Computed values

We ran r²SCAN on O vacancy with added H near the amorphous Al₂O₃/amorphous SiO₂ interface (within non-crystalline Al₂O₃, 2.1 Å from interface no. 1) (remark: one site in one model; an unsure charge correction; a lower structure may be missing; not checked against measurements) and found that its binding energy of H relative to a free H atom (positive if bound), Fermi level at midgap of amorphous Al₂O₃ is 2.67 eV.

When an S vacancy with added H near the interface of amorphous Al2O3 on monolayer MoS2 (1.5 Å into the monolayer MoS2 from interface 1) is calculated with HISS (remark: one site in one model; not checked against measurements), the dissociation energy for release of a free H atom, defect charge q = 0 in both initial and final states is 2.88 eV, the dissociation energy for release of a free H atom, defect charge q = -2 in both initial and final states is 2.23 eV, the E_bind (free H atom reference, >0 = bound), E_F at midgap of single-layer MoS₂ is 2.88 eV and the binding energy of H relative to the free atom (positive = bound), Fermi energy at the conduction band edge of monolayer MoS₂ is 2.62 eV.

When an O vacancy with added H near the interface of amorphous La2O3 on amorphous SiO2 (6.1 Å into the amorphous La2O3 from interface 1) is calculated with HSE06 (remark: one site in one model; includes a wider rearrangement of the stack; not checked against measurements), the dissociation energy for release of a free H atom, defect charge q = +1 in both initial and final states is 3.36 eV and the energy required to remove the H atom to a free atom, with the Fermi level at the CBM of amorphous La₂O₃ is 1.80 eV.

When N_O + H near the interface of amorphous Al₂O₃ on amorphous InGaZnO₄ (within non-crystalline InGaZnO₄, 2.7 Å from interface no. 2) is calculated with r²SCAN (remark: one site in one model; a nearby site is lower; a lower state of another sort isn't counted; includes a wider rearrangement of the stack; an unsure charge correction; the passivant doesn't stay bonded at the defect; its depth differs with its charge; not checked against measurements), the dissociation energy for release of a free H atom, defect charge q = +3 in both initial and final states is 4.21 eV.

When a Si vacancy with added H near the interface of HfO2/SiO2 on Si(001) (d = 3.0 Å into Si, interface 1: upper Si(001)/SiO₂) is calculated with r²SCAN (remark: one site in one model; not checked against measurements), the dissociation energy for release of a free H atom, defect charge q = -2 in both initial and final states is 2.92 eV and the energy gained on binding a free hydrogen atom when the Fermi level lies at the conduction band minimum of silicon is 3.09 eV.

When C_O + H near the interface of amorphous HfO₂ on amorphous In₂O₃ (within non-crystalline In₂O₃, 2.3 Å from interface no. 1) is calculated with r²SCAN (remark: one site in one model; includes a wider rearrangement of the stack; an unsure charge correction; the passivant doesn't stay bonded at the defect; its depth differs with its charge; not checked against measurements), the binding energy E_b referenced to an isolated H atom, positive for a bound state, for the Fermi level at the valence band maximum of amorphous In₂O₃ is 4.07 eV, the binding energy of H relative to a free H atom (positive if bound), Fermi level at midgap of amorphous In₂O₃ is 3.50 eV and the energy required to remove the H atom to a free atom, with the Fermi level at the CBM of amorphous In₂O₃ is 2.94 eV.

We ran HISS on O vacancy with added H near the amorphous ZrO₂/amorphous Al₂O₃ interface (within non-crystalline ZrO₂, 1.8 Å from interface no. 1) (remark: one site in one model; not checked against measurements) and found that its dissociation energy for release of a free H atom, defect charge q = +1 in both initial and final states is 3.39 eV and its energy required to remove the H atom to a free atom, with the Fermi level at the CBM of amorphous ZrO₂ is 2.82 eV.

We ran r²SCAN on a Si vacancy with added H near the interface of nitrided SiO2 on 4H-SiC(11-20) (2.2 Å into the 4H-SiC from interface 1) (remark: one site in one model; the defect moves or rebonds away from this site; includes a wider rearrangement of the stack; a broken-symmetry spin state; not checked against measurements) and found that its dissociation energy for release of a free H atom, defect charge q = 0 in both initial and final states is 3.71 eV.